| Crystal | Symmetry | System | Theory | Mean distance to the nearest neighbour [Å] | Distance between the film's outermost nuclei [Å] | Shortest distance between two atoms [Å] |
|---|---|---|---|---|---|---|
| GaIn4Te5 | Immm | (010) facet, 9.2 Å thin film | r2SCAN | 3.040 | 6.561 | 2.919 |
| CuNaBrI | P3m1 | (11-20) facet, 6.5 Å thin film | HSE06 | 2.549 | 4.785 | 2.375 |
| AlCuNb | I4mm | (110) facet, 8.1 Å thin film | r2SCAN | 2.543 | 6.299 | 2.436 |
| HfAsP | P4/nmm | (100) facet, 7.2 Å thin film | r2SCAN | 2.623 | 5.642 | 2.431 |
| PtLa2As | Cmcm | (010) facet, 11.8 Å thin film | r2SCAN | 3.025 | 8.917 | 2.992 |
| MgPdGa | P-62m | (10-10) surface, 14.9 Å film | r2SCAN | 2.636 | 12.91 | 2.540 |
| Y2Ba2O5 | C2/m | (010) facet, 8.5 Å thin film | HSE06 | 2.287 | 6.680 | 2.144 |
| Al2AsSb | P3m1 | (11-20) facet, 6.3 Å thin film | HSE06 | 2.511 | 4.883 | 2.406 |
| CoZr2Sc | Pnma | (100) facet, 15.4 Å thin film | r2SCAN | 2.495 | 14.29 | 2.369 |
| Al3PdCa2 | P63/mmc | (10-10) facet, 14.5 Å thin film | r2SCAN | 2.855 | 13.08 | 2.661 |
| Rh4FeSi2 | R-3m | (0001) facet, 6.6 Å thin film | PBEsol | 2.428 | 4.788 | 2.394 |
| alpha-cristobalite BeF2 | P41212 | (001) surface, 6.6 Å film | HSE06 | 1.484 | 5.632 | 1.400 |